Calculated properties

## CuO4Re(001) slab (P21/c, monoclinic)
r²SCAN+U+rVV10 results
ionisation energy: 5.8 eV

## CuLiO2 (Cmcm, orthorhombic)
HSE06 hybrid DFT results
computed Eg (direct): 2.74 eV

## Ag5Al7Ca (Imm2, orthorhombic)
r2SCAN meta-GGA results
bulk elastic modulus: 92 GPa

## F48TlV15 (P-1, triclinic)
r²SCAN+U results
remark: the magnetic order is undecided
largest site-resolved magnetic moment: 1.56 μB
μ0M: 0.43 T
min(E_non-FM) − EFM: 1 meV per magnetic atom

## C2Sc3(100) slab (C2/m, monoclinic)
r2SCAN meta-GGA results
surface formation energy: 1.1 J/m2

## Se2Te (P-3m1, trigonal)
rev-vdW-DF2 results
computed band gap: 0.0 eV

## K2CuVSe4 (Fddd), (001) surface
r²SCAN+rVV10 results
surface formation energy: 0.2 J/m2

## LiMgZrAl (F-43m), (110) surface
r2SCAN meta-GGA results
surface formation energy: 1.1 J/m2

## CoI4MgSbSc2 (P3m1, trigonal)
r²SCAN+rVV10 results
calculated density: 4.99 g/cm^3
formation energy with respect to competing phases: 24 meV per atom
cohesive energy (E_coh): 3.73 eV per atom

## alpha-GaTe
r²SCAN+rVV10 results
hydrogenic donor ionization energy ED: 38.3 meV
effective Bohr radius of a hydrogenic donor: 17.3 Å
static permittivity εs in the screened Coulomb potential of a point charge: 10.5

## orthorhombic LaO3Y (Pnma, orthorhombic)
r2SCAN meta-GGA results
total magnetic moment per atom: 0.0 μB/atom

## Al2As8Be3Ge3 (I-43m, cubic)
DFT (PBEsol) results
average volume per atom: 20 Å³/atom

## Ba4Sn3O10 (I4/mmm)
HSE06 hybrid DFT results
formation energy per atom: -2.3 eV per atom

## KSr2Mg2O2F5 (I4/mmm)
r²SCAN+rVV10 results
bulk elastic modulus: 92 GPa

## CaCu3Ga (I4mm, tetragonal)
DFT (PBEsol) results
calculated density: 6.01 g/cm^3
formation energy with respect to competing phases: 100 meV per atom
DOS at the Fermi level: 0.44 per eV per atom

## Ba6GdKO24Ti6Zr2 (Cm, monoclinic)
r2SCAN meta-GGA results
remark: the magnetic order is undecided
total magnetic moment per atom: 0.2 μB/atom

## NaORb (P4/nmm, tetragonal)
r2SCAN meta-GGA results
calculated density: 3.88 g/cm^3
formation energy with respect to competing phases: -6 meV per atom
cohesive energy (E_coh): 2.77 eV per atom

## Ag3AuTe8Ti2Tl4 (P222, orthorhombic)
r²SCAN+rVV10 results
computed Eg (direct): 0.96 eV

## O2Ti (C2/m, monoclinic)
r2SCAN meta-GGA results
formation energy per atom: -3.3 eV per atom
experiment: O2Ti (phase not stated): formation enthalpy -944.7 kJ/mol (298 K)

## Al3Ge2K6LiO12(111) slab (P1, triclinic)
r2SCAN meta-GGA results
remark: may be polar
surface formation energy: 0.9 J/m2

## Ca9O9W2 (P4/nmm, tetragonal)
r2SCAN meta-GGA results
bulk elastic modulus: 129 GPa

## Nb2O5 (C2/c, monoclinic)
HSE06 hybrid DFT results
computed band gap: 3.6 eV
experiment: Nb2O5 (phase not stated): band gap 3.48 eV

## BiPb2RbSe4 (R-3m, rhombohedral)
r2SCAN meta-GGA results
formation energy per atom: -0.8 eV per atom

## BaO4Sr (C2/m, monoclinic)
r2SCAN meta-GGA results
r2SCAN electronic dielectric constant: 3.27